LAK run on Ga3AlPAs3 (space group Amm2), (001) in-plane biaxial strain of -0.75% finished: energy relative to the unstrained cell = 0.989 meV/atom, mean in-plane stress, positive in tension = -1.076 GPa
PBEsol run on LaPtSn (space group P-6m2), (11-20) in-plane biaxial strain of -3.6% (remark: doubtful) finished: energy relative to the unstrained cell = 22.25 meV/atom
PET-OMat-S (machine-learned potential) run on Ti2In (space group Cmcm), (001) in-plane biaxial strain of -0.75% finished: energy relative to the unstrained cell = 1.276 meV/atom, mean in-plane stress, positive in tension = -1.508 GPa
r2SCAN run on AgPbBr3 (space group Pm), (001) in-plane biaxial strain of -1.2% finished: energy relative to the unstrained cell = 0.861 meV/atom, mean in-plane stress, positive in tension = -0.339 GPa
r2SCAN run on NiAs-type BaO (space group P63/mmc), -1.2% uniaxial strain along [1-100] finished: energy relative to the unstrained cell = 0.695 meV/atom, uniaxial stress, positive in tension = -0.897 GPa
PBEsol run on zinc-blende SiGe, -0.5% [110] uniaxial strain finished: energy relative to the unstrained cell = 0.252 meV/atom, uniaxial stress, positive in tension = -0.753 GPa
r2SCAN run on GeSi2C3 (space group Cm), +2% biaxial strain parallel to (001), zero out-of-plane strain finished: energy relative to the unstrained cell = 13.55 meV/atom, mean in-plane stress, positive in tension = 9.297 GPa
r2SCAN run on Y2Sc2AlN5 (space group R3m), +1% [1-100] uniaxial strain finished: energy relative to the unstrained cell = 1.024 meV/atom, uniaxial stress, positive in tension = 2.688 GPa
PET-OMat-S (machine-learned potential) run on chalcopyrite AgGaS2 (space group I-42d), -3% biaxial strain in the (110) plane finished: energy relative to the unstrained cell = 12.22 meV/atom, mean in-plane stress, positive in tension = -3.001 GPa
rVV10 run on ZrSSe (space group P2_1/m), (100) in-plane biaxial strain of -1.5% finished: energy relative to the unstrained cell = 4.871 meV/atom, mean in-plane stress, positive in tension = -2.152 GPa
r2SCAN run on 4H-silicon carbide, (10-10) in-plane biaxial strain of -1.5% finished: energy relative to the unstrained cell = 8.704 meV/atom, mean in-plane stress, positive in tension = -9.123 GPa
r2SCAN+rVV10 run on Na2LaO6I (space group R-3), (11-20) in-plane biaxial strain of -1% finished: energy relative to the unstrained cell = 1.576 meV/atom, mean in-plane stress, positive in tension = -1.873 GPa
LDA run on HfSe2 (space group R-3m), +3% biaxial strain in the (0001) plane finished: energy relative to the unstrained cell = 17.54 meV/atom, mean in-plane stress, positive in tension = 3.752 GPa
optB86b-vdW run on elemental silver (space group Fm-3m), (111) in-plane biaxial strain of +3% (remark: doubtful) finished: energy relative to the unstrained cell = 15.18 meV/atom
MACE-MPA-0 (machine-learned potential) run on Ca2Cu2PAs (space group P-6m2), +1.6% [1-100] uniaxial strain finished: energy relative to the unstrained cell = 1.931 meV/atom, uniaxial stress, positive in tension = 1.975 GPa
PBEsol run on ScGaAlN3 (space group Imm2), +0.75% uniaxial strain along [010] finished: energy relative to the unstrained cell = 0.410 meV/atom, uniaxial stress, positive in tension = 1.900 GPa
r2SCAN run on HfThCl8 (space group I-4m2), +1% biaxial strain in the (110) plane finished: energy relative to the unstrained cell = 0.855 meV/atom, mean in-plane stress, positive in tension = 0.531 GPa
rigid-ion Morse (force field) run on Li2O (space group P42/mnm), +1.5% uniaxial strain along [100], other dimensions held finished: energy relative to the unstrained cell = 0.549 meV/atom, uniaxial stress, positive in tension = 1.185 GPa
PBEsol run on low cristobalite (silicon dioxide), +2% [001] uniaxial strain finished: energy relative to the unstrained cell = 0.769 meV/atom, uniaxial stress, positive in tension = 0.833 GPa
mBEEF run on CdZnSnSe4 (space group I-4), (001) in-plane biaxial strain of +1% finished: energy relative to the unstrained cell = 0.722 meV/atom, mean in-plane stress, positive in tension = 0.543 GPa
r2SCAN run on K2ZnGeCl6 (space group R3), (10-10) in-plane biaxial strain of +1.5% finished: energy relative to the unstrained cell = 0.314 meV/atom, mean in-plane stress, positive in tension = 0.112 GPa
r2SCAN+D3(BJ) run on HgSe (space group Pnma), -0.75% biaxial strain in the (100) plane finished: energy relative to the unstrained cell = 0.615 meV/atom, mean in-plane stress, positive in tension = -0.472 GPa
Stillinger-Weber (force field) run on hexagonal zinc(II) sulfide, -4.5% [1-100] uniaxial strain finished: energy relative to the unstrained cell = 10.20 meV/atom, uniaxial stress, positive in tension = -4.049 GPa
PBEsol run on Cs2ZnF5 (space group P4/mmm), (001) in-plane biaxial strain of -1% finished: energy relative to the unstrained cell = 0.329 meV/atom, mean in-plane stress, positive in tension = -0.297 GPa